Simulation summary

Ga2AlAs2Sb (Imm2), (010) surface, 6.2 Å film by LAK => IP 5.0 eV
aluminum phosphide, (110)-oriented slab, ca. 8 Å thick, outermost phosphorus exchanged for antimony by HSE06 => IP 4.8 eV
fluorite calcium fluoride (111), 9.4 Å thick film by r2SCAN => IP 8.5 eV [measured: CaF2 (Fm-3m): ionisation energy 11.96 eV (printed as work function, Fermi energy plus half the gap)]
Pb$_2$SSe (110) (P4/mmm, #123), 9.0 Å thick film by HSEsol => IP 4.7 eV
WMoSe$_4$ (Pmmn, #59), ultrathin sheet, thickness of 4 layers by HSE06 => IP 5.3 eV
rock-salt silver chloride (001), 10.9 Å thick film by PBE0@PBE => IP 7.1 eV [measured: AgCl (Fm-3m): ionisation energy 6 eV (photoemission threshold)]
Al2S3 (R-3c), (0001) surface, 10.9 Å film by PBEsol => IP 7.0 eV
hafnium silicate (110) (F-43m, #216), 8.7 Å thick film by PBE => IP 5.9 eV
MgHg$_2$S$_2$Se (11-20) (P3m1, #156), 6.3 Å thick film by HSE06 => IP 6.2 eV
ZnSnN2 (R3m), (11-20) surface, 8.5 Å film by PBE => IP 5.1 eV
AlGa$_2$B$_3$N$_6$ (010) (Cm, #8), 8.6 Å thick film by LDA (remark: doubtful: the cells may differ in a second way, such as a distortion that only some of them made, so their differences needn't come from the stated change) => IP 5.6 eV
2H-gallium(II) sulfide, ultrathin sheet, thickness of 3 layers by PBEsol+D3 => IP 5.8 eV [measured: GaS (P63/mmc): ionisation energy 6.5 eV]
GeSi$_2$N$_4$ (010) (P2$_1$/m, #11), 6.0 Å thick film by PBE => IP 6.1 eV
InAlSb2 (R3m), (11-20) surface, 9.1 Å film by PBE+D3 => IP 4.7 eV
SiSSe (P3m1), sheet, 3 layers by LDA (remark: doubtful) => IP 5.9 eV
cubic silver(I) oxide (111), 5.4 Å thick film by HSEsol => IP 6.1 eV
Mg4PBr5 (P-62m), (10-10) surface, 6.8 Å film by r2SCAN+rVV10 => IP 6.0 eV
HfZrSe4 (I-4m2), (100) surface, 5.3 Å film by HSE06 => IP 6.4 eV
SiCO$_4$ (110) (C222$_1$, #20), 9.0 Å thick film by PBE+D3 => IP 9.0 eV
PbZrS$_3$ (010) (Pnma, #62), 3.7 Å thick film by LDA => IP 6.4 eV
ScGe$_2$SbSe$_5$ (P3m1, #156), ultrathin sheet, layer count 1 by r2SCAN (remark: doubtful) => IP 6.4 eV
MgZnO$_2$ (001) (I4$_1$/amd, #141), 8.6 Å thick film by HSE06@PBE => IP 6.0 eV
BeZnO$_2$ (11-20) (P3m1, #156), 4.5 Å thick film by PBE => IP 6.2 eV
MgCd$_3$O$_4$ (010) (Amm2, #38), 13.0 Å thick film by r2SCAN+D3(BJ) (remark: doubtful: the cells may differ in a second way, such as a distortion that only some of them made, so their differences needn't come from the stated change) => IP 5.6 eV